First-principles data

Crystal  Space group  Method  Remark  ΔH_mix relative to LaGaO₃ (R3̄c) and YGaO₃ (R3̄c) [meV atom⁻¹]
rhombohedral Ga₂YLaO₆  R32, #155  hybrid DFT (HSE06)  doubtful: the cell and its end members may not have kept one structure  11.65